Formula; Space group; Theory; Remark; Result
Pd1 Te2 Tl2; Immm, no. 71; r2SCAN+rVV10; -; formation energy from the elements -0.32 eV atom⁻¹
Cu1 S4 Sb1 Ti1; Pnma, no. 62; r2SCAN+rVV10; -; mean atomic volume 20.0 Å^3/atom
Na1 Se3 Ti2; P6_3/mmc, no. 194; r²SCAN; -; B_0 54 GPa
NdNi2SbO6; C2/m; r2SCAN+U+rVV10; 4f moments left out; net magnetic moment μ 0.00 Bohr magnetons per atom